Calculated properties

1. trigonal CdSe (P3_121, No. 152): HSE (remark: doubtful: the result may owe much to the strain of another method's geometry) computed bandgap 0.92 eV; vs lab value: CdSe (wurtzite, P63mc): band gap 1.73 eV
2. tetragonal ZnAl2SnP4 (I-42m, No. 121): r2SCAN+SOC computed bandgap 1.52 eV
3. monoclinic In3Se2S2 (C2/m, No. 12), -4.5% biaxial strain in the (001) plane, other dimensions held: r²SCAN computed bandgap 0.00 eV
4. hexagonal BaO (P6_3/mmc, No. 194), at 2 GPa: PBEsol+D3(BJ) computed bandgap 2.18 eV; vs lab value: BaO (NaCl structure, Fm-3m) at ambient pressure: band gap 3.98 eV (2 K, direct, at X)
5. tetragonal Mg4CuGa (I422, No. 97): HSE03 computed bandgap 0.00 eV
6. orthorhombic InGaO3 (Cmc2_1, No. 36), -1.5% uniaxial strain along [100]: MS-B86bl computed bandgap 2.06 eV; vs lab value: unstrained InGaO3 (β-Ga2O3 type, C2/m): band gap 3.3 eV (approximate)
7. orthorhombic GeSi7 (Pmm2, No. 25), +3% uniaxial strain along [001], other dimensions held: M06-2X computed bandgap 2.95 eV
8. Li3SeO4F (P-43m): HSE computed bandgap 6.32 eV